Computed values

PtPdNb6 (space group Pm-3) / r2SCAN meta-GGA / formation energy: -0.31 eV/atom
Bi2PdCs2 (space group Cmcm) / r2SCAN meta-GGA / formation energy: -0.51 eV/atom
InNiMgLi (space group F-43m) / r2SCAN meta-GGA / formation energy: -0.27 eV/atom
Mn23Th6 (space group Fm-3m) / r2SCAN meta-GGA / formation energy: -0.04 eV/atom
Mo2C (space group Pbcn) / r2SCAN meta-GGA / formation energy: -0.13 eV/atom; vs observed: formation enthalpy -52.3 kJ/mol (orthorhombic, 298 K)
Ga3ZnCa2 (space group Cm) / r2SCAN meta-GGA / formation energy: -0.55 eV/atom
TiErP (space group P4/nmm) / r2SCAN meta-GGA / formation energy: -1.24 eV/atom
SiBr2Cl2 (space group P21/c) / rev-vdW-DF2 / formation energy: -1.06 eV/atom
BaSbO2Cl (space group Cmcm) / r2SCAN meta-GGA / formation energy: -2.33 eV/atom
CaNi3Al2 (space group P6/mmm) / r²SCAN+rVV10 / formation energy: -0.45 eV/atom
Cd2OTe (space group I-42d) / r2SCAN meta-GGA / formation energy: -0.79 eV/atom
WMnMg2O6 (space group R3) / r²SCAN+U / formation energy: -2.56 eV/atom
AlSm4S2 (space group Cmcm) / r²SCAN+rVV10 / formation energy: -1.47 eV/atom
Bi6IO12 (space group R-3) / r2SCAN meta-GGA / formation energy: -1.05 eV/atom
ZnMgCa (space group Amm2) / r2SCAN meta-GGA / formation energy: -0.18 eV/atom
cubic perovskite FeSrO3 (space group Pm-3m) / r2SCAN meta-GGA / formation energy: -2.28 eV/atom